formula	system	method	remark	result
the gas-phase reaction TeF2 → TeF + F	-	CCSD(T)//PBE0-D3(BJ)	spin-orbit coupling is treated only roughly	DH_298 (bond dissociation enthalpy) 352.2 kJ/mol
gas-phase reaction ZnMeCl → ZnMe + Cl	-	ωB97M(2)//PBE0-D3(BJ)	-	DH_298 (bond dissociation enthalpy) 457.7 kJ/mol
gas-phase reaction Ag(iPr-fmd) → Ag + iPr-fmd	iPr-fmd: N,N'-diisopropylformamidinato	ωB97M(2)//PBE0-D3(BJ)	not checked against measurements	DH_298 (bond dissociation enthalpy) 212.4 kJ/mol
gas-phase reaction GaMe(OH)2 → Ga(OH)2 + Me	-	PBE0-D3(BJ)	not checked against measurements	DH_298 (bond dissociation enthalpy) 308.2 kJ/mol; ΔrS(298 K, 1 bar) 145 J/(mol K)
the gas-phase reaction AgCl(SMe2) → AgCl + Me2S	-	PBE0-D3(BJ)	not checked against measurements	DH_298 (bond dissociation enthalpy) 131.4 kJ/mol; ΔrS(298 K, 1 bar) 140 J/(mol K)
gas-phase reaction HfBr(NMe2)3 → HfBr(NMe2)2 + NMe2	-	PBE0-D3(BJ)	not checked against measurements	DH_298 (bond dissociation enthalpy) 387.7 kJ/mol; ΔrS(298 K, 1 bar) 206 J/(mol K)
gas-phase reaction Li(NEt2) → Li + NEt2	-	ωB97M(2)//PBE0-D3(BJ)	not checked against measurements	DH_298 (bond dissociation enthalpy) 247.3 kJ/mol
the gas-phase reaction Rh(hfac)(CO)2 → Rh(hfac)(CO) + CO	hfac: hexafluoroacetylacetonato	r²SCAN-D4//PBE0-D3(BJ)	not checked against measurements	DH_298 (bond dissociation enthalpy) 242.6 kJ/mol
gas-phase reaction Hf(NMe2)3(OH) → Hf(NMe2)2(OH) + NMe2	-	CCSD(T)//PBE0-D3(BJ)	not checked against measurements	DH_298 (bond dissociation enthalpy) 392.9 kJ/mol
gas-phase reaction AlMe2(SiMe3) → AlMe2 + SiMe3	-	r²SCAN-D4//PBE0-D3(BJ)	not checked against measurements	DH_298 (bond dissociation enthalpy) 260.7 kJ/mol
the gas-phase reaction InBr3(py) → InBr3 + pyridine	py: pyridine	r²SCAN-D4//PBE0-D3(BJ)	this method missed its lab check	DH_298 (bond dissociation enthalpy) 125.5 kJ/mol
the gas-phase reaction Rh(Me-amd)(C2H4)2 → Rh(Me-amd)(C2H4) + C2H4	Me-amd: N,N'-dimethylacetamidinato	r²SCAN-D4//PBE0-D3(BJ)	not checked against measurements	DH_298 (bond dissociation enthalpy) 176.5 kJ/mol
the gas-phase reaction VMeCl3 → VCl3 + Me	-	ωB97M(2)//PBE0-D3(BJ)	-	DH_298 (bond dissociation enthalpy) 189.8 kJ/mol
gas-phase reaction Se(SiMe3)Cl → SeCl + SiMe3	-	ωB97M-V//PBE0-D3(BJ)	-	DH_298 (bond dissociation enthalpy) 330.6 kJ/mol; reaction Gibbs free energy at 298 K and 1 bar 284 kJ/mol; reaction Gibbs free energy at 500 K and 1 bar 251 kJ/mol; reaction Gibbs free energy at 700 K and 1 bar 218 kJ/mol
gas-phase reaction SiMe3(acac) → SiMe2(acac) + Me	acac: acetylacetonato	CCSD(T)//PBE0-D3(BJ)	-	DH_298 (bond dissociation enthalpy) 177.3 kJ/mol
gas-phase reaction SiF3(NHMe) → SiF3 + NHMe	-	PBE0-D3(BJ)	not checked against measurements	DH_298 (bond dissociation enthalpy) 446.9 kJ/mol; ΔrS(298 K, 1 bar) 167 J/(mol K)
gas-phase reaction AsH2(iPr) → AsH2 + iPr	-	ωB97M-V//PBE0-D3(BJ)	-	DH_298 (bond dissociation enthalpy) 240.5 kJ/mol; reaction Gibbs free energy at 298 K and 1 bar 188 kJ/mol; reaction Gibbs free energy at 500 K and 1 bar 153 kJ/mol; reaction Gibbs free energy at 700 K and 1 bar 119 kJ/mol
gas-phase reaction WF4Cl2 → WF4Cl + Cl	-	CCSD(T)//PBE0-D3(BJ)	-	DH_298 (bond dissociation enthalpy) 277.3 kJ/mol
gas-phase reaction TaF4(OEt) → TaF4 + OEt	-	r²SCAN-D4//PBE0-D3(BJ)	not checked against measurements	DH_298 (bond dissociation enthalpy) 429.6 kJ/mol
the gas-phase reaction AuMe(NCMe) → AuMe + MeCN	NCMe: acetonitrile	r²SCAN-D4//PBE0-D3(BJ)	this method missed its lab check	DH_298 (bond dissociation enthalpy) 113.8 kJ/mol
gas-phase reaction Fe(iPr-amd)3 → Fe(iPr-amd)2 + iPr-amd	iPr-amd: N,N'-diisopropylacetamidinato	ωB97M-V//PBE0-D3(BJ)	not checked against measurements; a ground state's spin is unsure	DH_298 (bond dissociation enthalpy) 183.3 kJ/mol; reaction Gibbs free energy at 298 K and 1 bar 107 kJ/mol; reaction Gibbs free energy at 500 K and 1 bar 56 kJ/mol; reaction Gibbs free energy at 700 K and 1 bar 6 kJ/mol
gas-phase reaction Ga(SiH3)Cl2 → Ga(SiH3)Cl + Cl	-	ωB97M(2)//PBE0-D3(BJ)	not checked against measurements	DH_298 (bond dissociation enthalpy) 419.9 kJ/mol
the gas-phase reaction Zr(NMe2)(OiPr)3 → Zr(NMe2)(OiPr)2 + OiPr	-	ωB97M-V//PBE0-D3(BJ)	not checked against measurements	DH_298 (bond dissociation enthalpy) 479.1 kJ/mol; reaction Gibbs free energy at 298 K and 1 bar 422 kJ/mol; reaction Gibbs free energy at 500 K and 1 bar 380 kJ/mol; reaction Gibbs free energy at 700 K and 1 bar 338 kJ/mol
gas-phase reaction FeCpMe(CO)2 → FeMe(CO)2 + Cp	-	ωB97M(2)//PBE0-D3(BJ)	not checked against measurements; far from the other functionals; a ground state's spin is unsure	DH_298 (bond dissociation enthalpy) 583.8 kJ/mol
gas-phase reaction YCp2Et → YCp2 + Et	-	PBE0-D3(BJ)	not checked against measurements	DH_298 (bond dissociation enthalpy) 266.5 kJ/mol; ΔrS(298 K, 1 bar) 185 J/(mol K)
gas-phase reaction SeMe(CF3) → SeMe + CF3	-	CCSD(T)//PBE0-D3(BJ)	-	DH_298 (bond dissociation enthalpy) 271.2 kJ/mol
gas-phase reaction Zr(NEt2)(OMe)3 → Zr(NEt2)(OMe)2 + OMe	-	CCSD(T)//PBE0-D3(BJ)	not checked against measurements	DH_298 (bond dissociation enthalpy) 472.6 kJ/mol
gas-phase reaction LaCp2(SH) → LaCp2 + SH	-	r²SCAN-D4//PBE0-D3(BJ)	not checked against measurements	DH_298 (bond dissociation enthalpy) 385.4 kJ/mol
gas-phase reaction HfH2 → HfH + H	-	PBE0-D3(BJ)	not checked against measurements; spin-orbit coupling is treated only roughly	DH_298 (bond dissociation enthalpy) 293.8 kJ/mol; ΔrS(298 K, 1 bar) 99 J/(mol K)
gas-phase reaction Pd(CO)3 → Pd(CO)2 + CO	-	r²SCAN-D4//PBE0-D3(BJ)	not checked against measurements	DH_298 (bond dissociation enthalpy) 92.7 kJ/mol
gas-phase reaction GeH3(OiPr) → GeH3 + OiPr	-	PBE0-D3(BJ)	not checked against measurements	DH_298 (bond dissociation enthalpy) 348.1 kJ/mol; ΔrS(298 K, 1 bar) 162 J/(mol K)
gas-phase reaction SiHMe(OEt)2 → SiH(OEt)2 + Me	-	r²SCAN-D4//PBE0-D3(BJ)	-	DH_298 (bond dissociation enthalpy) 366.7 kJ/mol